[mBEEF] Mg6ZnAl [C2/m], neutral Zn interstitial, 32-atom cell: density of states within about 0.4 eV of the Fermi level = 0.368 states/eV per atom
[r2SCAN] cubic NbCr₄Ga [F4̄3m], Si replacing Ga, 1 in 4: density of states within about 0.4 eV of the Fermi level = 0.551 states/eV per atom
[HSE06] AgS2 [Pa-3]: density of states within about 0.4 eV of the Fermi level = 0.397 states/eV per atom
[HSE06] monoclinic Au₅Ag₂Zn₅ [C2/m], neutral Au vacancy (next to 2 Ag, 3 Au and 7 Zn), 36-atom cell: density of states within about 0.4 eV of the Fermi level = 0.248 states/eV per atom
[PBEsol] Hf6RuAl2 [P-62m], neutral Al vacancy, 27-atom cell: density of states within about 0.4 eV of the Fermi level = 1.003 states/eV per atom
[SOGGA11] tetragonal Y₂Cu₃Zn₄Al [P4̄m2], Ga replacing Al, 1 in 4: density of states within about 0.4 eV of the Fermi level = 0.542 states/eV per atom
[PBEsol] hexagonal ScAl₂P₃ [P6̄m2], neutral Al vacancy, 24-atom cell: density of states within about 0.4 eV of the Fermi level = 0.486 states/eV per atom
[vdW-DF2] Ti4GaC2S [P-6m2]: density of states within about 0.4 eV of the Fermi level = 0.370 states/eV per atom
[HSEsol] monoclinic Pt₃Si [C2/m], Ag replacing Pt (site 2 of 3), 1 in 24: density of states within about 0.4 eV of the Fermi level = 0.199 states/eV per atom
[r2SCAN+SOC] orthorhombic La₂Ag₃CuAl₄ [C222]: density of states within about 0.4 eV of the Fermi level = 0.560 states/eV per atom
[r2SCAN] MgScSe2 [R3m], S substituting for Se (site 1 of 2), 1 in 14: density of states within about 0.4 eV of the Fermi level = 0.505 states/eV per atom
[LDA+U] tetragonal ZnV₂O₄, Bi replacing vanadium, 1 in 8: density of states within about 0.4 eV of the Fermi level = 0.059 states/eV per atom, spin polarisation near the Fermi level = -0.41 %, net spin moment of the cell = 2.005 μB, largest spin moment on one atom = 1.796 μB
[PBEsol] rhombohedral Hf₂BTe [R3̄m]: density of states within about 0.4 eV of the Fermi level = 0.413 states/eV per atom
[PBEsol] tetragonal TiV [P4/nmm]: density of states within about 0.4 eV of the Fermi level = 1.567 states/eV per atom
[rev-vdW-DF2] monoclinic Ta₅C₂N₃ [Cm]: density of states within about 0.4 eV of the Fermi level = 0.460 states/eV per atom
[r2SCAN] trigonal Ag₂Cu₃In [P3m1], neutral Cu vacancy (site 3 of 6), 48-atom cell: density of states within about 0.4 eV of the Fermi level = 0.310 states/eV per atom
[r2SCAN] tetragonal ZrTi₄Co [P4/mmm], Hf replacing Zr, 1 in 4: density of states within about 0.4 eV of the Fermi level = 1.068 states/eV per atom, spin polarisation near the Fermi level = 2.09 %, net spin moment of the cell = 1.514 μB, largest spin moment on one atom = 1.205 μB
[HSE06] tetragonal LaCu₄P₃ [P4/mmm], As replacing P (4-fold site), 1 in 12: density of states within about 0.4 eV of the Fermi level = 0.253 states/eV per atom
[HSE06] Ir2RhPt [P4/mmm]: density of states within about 0.4 eV of the Fermi level = 1.013 states/eV per atom
[WC] TiIrAl5 [P4/mmm]: density of states within about 0.4 eV of the Fermi level = 0.444 states/eV per atom
[HISS] La4BiAs2 [P21/m], Al substituting for As, 1 in 8: density of states within about 0.4 eV of the Fermi level = 0.602 states/eV per atom
[r2SCAN] orthorhombic CsUCuSe₃ [Cmcm]: density of states within about 0.4 eV of the Fermi level = 0.232 states/eV per atom, spin polarisation near the Fermi level = 99.97 %, largest spin moment on one atom = 2.110 μB
[optB86b-vdW] monoclinic CaMg₁₁Pd [C2/m], neutral Pd vacancy, 52-atom cell: density of states within about 0.4 eV of the Fermi level = 0.493 states/eV per atom
[r2SCAN+SOC] tetragonal Au₂Cu₂Sn [I4mm], Pt replacing Au (10-fold site), 1 in 10: density of states within about 0.4 eV of the Fermi level = 0.313 states/eV per atom